DFT results

Nb5WOs2 (11-20) in P3121
functional: DFT (r2SCAN)
surface energy: 3.09 J/m²

AlSiCN in Pca21, carriers: holes
functional: HSE06 with spin-orbit coupling where it matters, at 300 K
density-of-states mass of the holes in HSE06: 1.85 mₑ

TbY3Au2As4 in P63/mmc, (10-10) surface
functional: DFT (r2SCAN)
work function: 4.33 eV

ordered Ni2Ge0.5Si0.5 in Pnma
functional: DFT (r2SCAN)
net moment: 0.00 μB per atom

Sc3AsTe in Pnma
functional: DFT (PBEsol)
bulk modulus: 85 GPa

Ce2O(PO4)2 in Cmce
functional: r2SCAN+U
volume: 15.6 Å³ per atom

CsAgHg2Si2Te6 in P-1
functional: r2SCAN+rVV10
shear modulus: 6 GPa
Young's modulus: 16 GPa

Ba3NiZn2 (010) in Cmcm, non-spin-polarized
functional: DFT (r2SCAN)
work function: 2.31 eV